Simulation summary

Compound, Symmetry, Case, Theory, Remark, Result
Al4BSb5, R3m, -, optB88-vdW, -, V/N 27.9 Å³/atom
BaSr3Ag4In4, Pm, -, r2SCAN, -, lowest zone-center optical phonon frequency (negative if imaginary) 44.68 cm^-1
MgPbF6, Fm-3m, -, r²SCAN+rVV10+SOC, -, ΔE_f -2.71 eV per atom
CdZn2S3, I-4m2, -, PBEsol, -, arithmetic mean of the Voigt and Reuss shear moduli 26.97 GPa; Hill-averaged Young's modulus 71.97 GPa; elastic constant C11 115.8 GPa; elastic constant C12 37.51 GPa; elastic constant C13 62.03 GPa
Cs2Na2Mg4As3P, I4mm, at 2 GPa, GLLB-SC, -, calculated band-gap energy 2.75 eV
Al4AsSbBi2, P2/m, at 2 GPa, HSEsol, -, V/N 22.1 Å³/atom
Zn3S2Te, Imm2, -, PET-OMAD-S (machine-learned potential), -, ΔE_f -0.65 eV per atom
Pd3Al2, I4/mmm, -, SCAN+rVV10, -, V/N 14.0 Å³/atom
MgZrIrMn, F-43m, -, HISS, -, calculated band-gap energy 0.00 eV
GaBP2, R3m, +0.5% biaxial strain in the (10-10) plane, HLE17, -, calculated band-gap energy 1.33 eV
B20 RuSi, -, -0.5% uniaxial strain along [110], PBEsol, -, E_strain 0.306 meV per atom; uniaxial stress σ (positive in tension) -1.516 GPa
Zr2TiSe4Te2, C2/m, -, HSE06+D3(BJ), -, calculated band-gap energy 0.00 eV
BaCu2TiS3Se, P1, -, r2SCAN, doubtful, electron effective mass m* 1.32 m0
Li3ErBi2, P-3m1, -, PBEsol, -, mass per unit volume 7.567 g/cm³; mean nearest-neighbour (NN) spacing 2.866 angstrom; a 4.645 angstrom; c-axis lattice parameter 7.118 angstrom; ⟨d⟩ from the Er site to its 14 NNs 3.434 angstrom
Na2HPS4, P1, -, PET-MAD-S 1.6 (machine-learned potential), -, lowest zone-center optical phonon frequency (negative if imaginary) 68.38 cm^-1
AgAuAl2S4, I-4, -, TM, -, electron effective mass m* 0.22 m0
MnFe2, Cmcm, -, r2SCAN, -, calculated band-gap energy 0.00 eV
Ba3HfTi2P6, C2/m, -, r²SCAN+D3(BJ)+SOC, -, ΔE_f -1.19 eV per atom
AlTaO4, F-43m, -, PBEsol, without LO-TO splitting, highest Γ-point phonon frequency 1048 cm^-1
Ag4Cl3Br, I-42m, -, MACE-MPA-0 (machine-learned potential), without LO-TO splitting, highest Γ-point phonon frequency 181 cm^-1
GaRh3, I4/mmm, -, PBEsol, -, "D(E) averaged from about 0.2 eV below to about 0.2 eV above E_F 0.812 states/eV per atom; avg. Fermi velocity v_F 2.270 10⁵ m/s; Drude ħω_p (rms average over x, y and z) 3.169 eV; free-carrier plasma energy in the ab plane 3.226 eV; bare c-axis plasma frequency ω_p,c 3.053 eV; orientationally averaged ρλ figure of merit 18.28 10⁻¹⁶ Ω m²"
CdZn4S3Te2, Imm2, -, PET-OMat-S+D3(BJ) (machine-learned potential), -, lowest zone-center optical phonon frequency (negative if imaginary) 30.83 cm^-1
Ba2SrZn2, P-3m1, -, r²SCAN+D4, -, D(E) averaged from about 0.2 eV below to about 0.2 eV above E_F 1.081 states/eV per atom
LaMo2Ga2C, P4/mmm, -, HSE06, -, lowest zone-center optical phonon frequency (negative if imaginary) 129.5 cm^-1
CaHfIr2Al, I-4m2, -, LDA, -, ΔE_f -0.76 eV per atom
KInW2O8, P-3m1, on the lattice of RbInW2O8, HSE06, -, calculated smallest valence-to-conduction band gap at the same k-point 6.288 eV
SiSe2F5, C2/m, +0.75% shear strain between [100] and [010], LDA, -, D(E) averaged from about 0.2 eV below to about 0.2 eV above E_F 0.128 states/eV per atom
Cd3Ga2, P-3m1, -, r2SCAN, without LO-TO splitting, highest Γ-point phonon frequency 139 cm^-1
WPtRh, I4mm, -, r2SCAN, -, phonon-limited basal-plane resistivity at 300 K 9.466 μΩ-cm; 300 K lattice-scattering resistivity along c 40.24 μΩ-cm; electronic MFP λ_e (T = 300 K) 6.333 nm
ScPt2Zn3, P6/mmm, -0.5% biaxial strain in the (0001) plane, N12, -, V/N 15.9 Å³/atom
Ag3CoAl4, P4/mmm, -, optB86b-vdW, -, magnetic moment 0.07 Bohr magnetons per atom
Hg2Be3S5, R3m, -, PET-OMat-S (machine-learned potential), -, lowest zone-center optical phonon frequency (negative if imaginary) 25.61 cm^-1